CoPdNi4 in P2/m | r²SCAN | unit cell dimension a: 3.587 Å | unit cell dimension b: 3.592 Å | c-axis lattice parameter: 5.616 Å | theoretical density: 9.687 g/cm³ | average nearest-neighbor distance: 2.480 Å | mean separation ⟨d⟩ between palladium and its 12 closest neighbors: 2.551 Å
Cd3HgSSe2Te in Cm | r²SCAN | theoretical density: 6.011 g/cm³ | average nearest-neighbor distance: 2.615 Å | unit cell dimension a: 8.745 Å | unit cell dimension b: 8.756 Å | c-axis lattice parameter: 7.562 Å | angle between the a and c axes of the conventional cell: 125.3 °
HfTi3Si2C6 in P3m1, under biaxial strain of +0.75% in the (0001) plane | r²SCAN | E(ε) − E(0): 1.487 meV/atom | mean in-plane normal stress in the tension-positive convention: 2.493 GPa
MgHg2STe2 in P3m1 | r²SCAN0 | calculated smallest valence-to-conduction band gap at the same k-point: 1.444 eV
PrAuSi in P63mc | GGA-PBEsol (remark: doubtful: the average over energy may be far from the value at the Fermi level itself, and can even change the other way) | D(E) averaged from about 0.2 eV below to about 0.2 eV above EF: 2.470 states/eV per atom
zinc-blende InSb in F-43m | r²SCAN | lattice thermal conductivity at 300 K, averaged over x, y and z: 16.06 W/m·K | lattice thermal conductivity (κxx + κyy + κzz)/3 at 300 K with one isotope per element: 16.18 W/m·K; vs expt.: thermal conductivity 18 W/(m K) (1e+17 carriers per cm³, 273 K, n-type)
Cs2NaGaF6 in Fm-3m | r²SCAN | total (electronic + ionic) dielectric constant: 7
BaHBrCl in Pm, under biaxial strain of +0.5% in the (001) plane | GGA-PBEsol (remark: without LO-TO splitting) | highest Γ-point phonon frequency: 4124 1/cm
Pd3PtPb4 in Pm | r²SCAN (remark: doubtful: two programs disagree under PBEsol) | unit cell dimension a: 6.468 Å | c-axis lattice parameter: 6.496 Å
K2MgH3F in Immm, under biaxial strain of +2% in the (001) plane | DFT-LDA | calculated smallest valence-to-conduction band gap at the same k-point: 3.723 eV
Na4Ag2PSb in Amm2 | DFT-LDA | calculated bandgap energy: 0.5 eV
rutile vanadium dioxide in P42/mnm | BEEF-vdW | net magnetic moment μ: 0.3 μB/atom